DFT results

compound; theory; remark; energy change on dissociation at 0 K [eV]
the gas-phase dissociation Zr(NHtBu)(OMe)3⁺ → Zr(OMe)3⁺ + NHtBu; ωB97M-V//ωB97X-D3(BJ); not checked against measurements; 2.50
the gas-phase dissociation SnMe3(NiPr2)⁻ → SnMe3⁻ + NiPr2; ωB97M-V//ωB97X-D3(BJ); "not checked against measurements; the ion is at best metastable"; 0.56
gas-phase dissociation Y(OEt)3⁻ → Y(OEt)2⁻ + OEt; ωB97M-V//ωB97X-D3(BJ); "not checked against measurements; a structure keeps a stray imaginary mode"; 4.29
the gas-phase dissociation TaO(OH)(OtBu)2⁻ (in loosely held pieces) → TaO(OtBu)2 + OH⁻; ωB97M-V//ωB97X-D3(BJ); "not checked against measurements; the ion is at best metastable"; 3.74